DFT results

CsRbSe3V [C2/m, no. 12]
functional: r2SCAN+rVV10 shifted to the HSE06 gap
refractive index at long wavelengths: 2.11
electronic permittivity: 4.46
refractive index at 589 nm: 2.27
birefringence at long wavelengths: 0.272
birefringence at 589 nm: 0.400
onset of direct absorption at 1 per μm: 2.41 eV

C10H20N6NiO8S2 [P-1]
functional: r2SCAN+rVV10
distance to the next valence band: 0.22 eV